First-principles data

ScNi2Sn in P6_3/mmc / r²SCAN / bulk resistivity times mean free path along the axis where the product is largest: 40.5 ×10⁻¹⁶ Ω m²
TiMoGa in I4/mmm / r²SCAN / bulk resistivity times mean free path along the axis where the product is largest: 13.3 ×10⁻¹⁶ Ω m²
Sc4Mg5Ag in P4/mmm / r²SCAN / bulk resistivity times mean free path along the axis where the product is largest: 37.7 ×10⁻¹⁶ Ω m²
K3Hg2 in Immm / r²SCAN / bulk resistivity times mean free path along the axis where the product is largest: 43.9 ×10⁻¹⁶ Ω m²
La6PtP2S3 in C2/m / r²SCAN+rVV10 / bulk resistivity times mean free path along the axis where the product is largest: 47.8 ×10⁻¹⁶ Ω m² / spin polarization of the current: 2 %
Pd2Au3Zn4 in C2/m / r²SCAN / bulk resistivity times mean free path along the axis where the product is largest: 14.7 ×10⁻¹⁶ Ω m²
CrFe6Ge in P4/mmm / r²SCAN / bulk resistivity times mean free path along the axis where the product is largest: 14.3 ×10⁻¹⁶ Ω m² / spin polarization of the current: 48 %
zirconium diphosphide (ZrP2) in Pnma / r²SCAN / bulk resistivity times mean free path along the axis where the product is largest: 96.8 ×10⁻¹⁶ Ω m²
Ti3C2O in C2/m / r²SCAN / bulk resistivity times mean free path along the axis where the product is largest: 14.4 ×10⁻¹⁶ Ω m²
YW3B4 in Pmm2 / r²SCAN / bulk resistivity times mean free path along the axis where the product is largest: 30.7 ×10⁻¹⁶ Ω m²
Sr4CuSn8 in Pmm2 / r²SCAN / bulk resistivity times mean free path along the axis where the product is largest: 68.9 ×10⁻¹⁶ Ω m²
Ca2MgAu2 in P4/mbm / r²SCAN / bulk resistivity times mean free path along the axis where the product is largest: 16.0 ×10⁻¹⁶ Ω m²